DFT results

formula, space group, method, result
Pb6LaO7Cl, C2/m, r²SCAN+rVV10, hole density of states mass 4.1 m_e; effective density of valence states at 300 K 2e+20 per cm³; distance to the next valence band 0.08 eV
Zr3PtC, Imma, DFT (r2SCAN), absorption of a small sphere in water (400 to 700 nm) 15 μm²/μm³; absorption of a small sphere in water (700 to 1350 nm) 5.0 μm²/μm³
Tl2MnUCl8, P2/m, r²SCAN+U+rVV10, volume 30.1 Å³ per atom
Y3InO, P4/nmm, DFT (r2SCAN), "electrons per atom (filled shells, O 2p) 4.9; band centre from the Fermi level (filled shells, O 2p) -6.14 eV"
CaSc2Ag3, P4/mmm, DFT (r2SCAN), permittivity at 633 nm (ε1) -3.2; permittivity at 633 nm (ε2) 6.9
Y5Zn4Ga, P4/mmm, DFT (r2SCAN), "electrons per atom (filled shells, Ga 4p) 2.4; band centre from the Fermi level (filled shells, Ga 4p) -1.91 eV"
antiperovskite Li3OBr, Pm-3m, DFT (r2SCAN), field gradient Vzz (Li) -0.61 ×10²¹ V/m²; field gradient's asymmetry (Li) 0.00; quadrupole coupling size (Li) 0.591 MHz; highest NQR line (Li) 0.296 MHz; field gradient Vzz (O) 0.00 ×10²¹ V/m²; field gradient Vzz (Br) 0.00 ×10²¹ V/m²
GdCrO3, Pnma, r²SCAN+U, "electrons per atom (filled shells, Gd 5d) 1.2; band centre from the valence band top (filled shells, Gd 5d) -3.73 eV; electrons per atom (filled shells, Gd 4f) 7.1; band centre from the valence band top (filled shells, Gd 4f) -3.25 eV; electrons per atom (filled shells, Cr 3d) 4.1; band centre from the valence band top (filled shells, Cr 3d) -2.30 eV"
C22H14N4O4, P-1, r²SCAN+rVV10, hole mass (at 4° from a) 1.4 m_e; hole mass (at 12° from the normal to the ac plane) 12 m_e
C8H5Cl2NO2S4, P-1, r²SCAN+rVV10, mean electron mass 8.60 electron masses
CaAcCr2O8, I-4m2, r²SCAN+U, volume 15.0 Å³ per atom
Ce2ICl5, Pm, r²SCAN+U, "band centre from the valence band top (filled shells, Cl 3p) -2.87 eV"
C6H5BrN2O, P2_1/c, r²SCAN+rVV10, "electrons per atom (filled shells, N 2p) 3.9; band centre from the valence band top (filled shells, N 2p) -4.43 eV; electrons per atom (filled shells, Br 4p) 5.1; band centre from the valence band top (filled shells, Br 4p) -1.99 eV"
CaRuAs2, P4/nmm, DFT (r2SCAN), "electrons per atom (filled shells, Ru 4d) 7.6; band centre from the Fermi level (filled shells, Ru 4d) -2.49 eV; electrons per atom (filled shells, As 4s) 1.7; band centre from the Fermi level (filled shells, As 4s) -10.99 eV; electrons per atom (filled shells, As 4p) 3.7; band centre from the Fermi level (filled shells, As 4p) -3.21 eV"
Mg2GaAl3, R-3m, DFT (r2SCAN), energy of formation -0.03 eV per atom
HfZr2Bi, I-4, DFT (r2SCAN), plasma frequency 1.26 eV; rms Fermi velocity 1.58 ×10⁵ m/s; resistivity times mean free path 53.9 ×10⁻¹⁶ Ω m²; lowest plasma frequency 1.14 eV; highest plasma frequency 1.47 eV; resistivity times mean free path along best axis 40.8 ×10⁻¹⁶ Ω m²
Ca3Ir2Ge3, Cmcm, DFT (r2SCAN), theoretical band gap with spin-orbit coupling 0.00 eV
Sr4RhZn3, Pmm2, DFT (r2SCAN), mean Bader charge (Sr) 1.23 e; mean Bader charge (Rh) -1.75 e; mean Bader charge (Zn) -1.06 e
GaMo3Te3, P63/m, r²SCAN+rVV10, "electrons per atom (filled shells, Ga 4s) 1.9; band centre from the Fermi level (filled shells, Ga 4s) -5.22 eV; electrons per atom (filled shells, Ga 4p) 1.2; electrons per atom (filled shells, Mo 4d) 5.2; band centre from the Fermi level (filled shells, Mo 4d) -3.09 eV; electrons per atom (filled shells, Te 5s) 1.7"
RhPt2Zn, P4/mmm, DFT (r2SCAN), states at the Fermi level per eV per atom of its element (Rh 4d) 1.07; states at the Fermi level per eV per atom of its element (Pt 5d) 0.44; states at the Fermi level per eV per atom of its element (Zn 3d) 0.012
Sr3Pd2Au2Si4, Immm, DFT (r2SCAN), plasma frequency 3.80 eV; rms Fermi velocity 4.84 ×10⁵ m/s; resistivity times mean free path 17.9 ×10⁻¹⁶ Ω m²; lowest plasma frequency 2.13 eV; highest plasma frequency 4.53 eV; resistivity times mean free path along best axis 13.3 ×10⁻¹⁶ Ω m²
MgB12C2, Imma, DFT (r2SCAN), distance to the next valence band 0.18 eV
Mn3CP, Cmcm, DFT (r2SCAN), mean Bader charge (Mn) 0.85 e; mean Bader charge (C) -1.47 e; mean Bader charge (P) -1.09 e
K3GdCl6, R-3, r²SCAN+rVV10, magnetisation 0.25 T
YP3O9, Cc, DFT (r2SCAN), bulk over shear modulus 1.29; longitudinal sound speed 5.04 km/s; transverse sound speed 3.11 km/s; mean sound speed 3.43 km/s; Debye temperature 417 K; minimum lattice thermal conductivity 1.0 W/(m K)
NaN2HO6, C2/c, r²SCAN shifted to the HSE06 gap, onset of direct absorption at 1 per μm 5.51 eV; theoretical onset above band gap 0.05 eV; onset of direct absorption at 10 per μm 6.30 eV; direct absorption at 589 nm 0.00 per μm; efficiency of an ideal solar cell 0.5 μm thick by direct absorption 0.0 %
SrAl2Si2, Pnma, DFT (r2SCAN), mean Bader basin volume (Sr) 19.9 Å³; mean Bader basin volume (Al) 9.0 Å³; mean Bader basin volume (Si) 36.7 Å³
Sc3CoRu2, P4/mmm, DFT (r2SCAN), volume 16.1 Å³ per atom
Ti2ZnSb3, P-4m2, DFT (r2SCAN), net moment 0.00 μB per atom
PdPt7Bi2As2, I4/mmm, DFT (r2SCAN), states at the Fermi level per eV per atom of its element (Pd 4d) 0.98; states at the Fermi level per eV per atom of its element (Pt 5d) 0.45; states at the Fermi level per eV per atom of its element (Bi 6s) 0.048; states at the Fermi level per eV per atom of its element (Bi 6p) 0.44; states at the Fermi level per eV per atom of its element (As 4s) 0.044; states at the Fermi level per eV per atom of its element (As 4p) 0.36
MnPd2As, Fm-3m, DFT (r2SCAN), wavelength (dip in reflectance) 450 nm; reflectance (dip in reflectance) 46 %
Sc5Mg4Ga, P4/mmm, DFT (r2SCAN), mean Bader charge (Sc) 1.01 e; mean Bader charge (Mg) -0.75 e; mean Bader charge (Ga) -2.05 e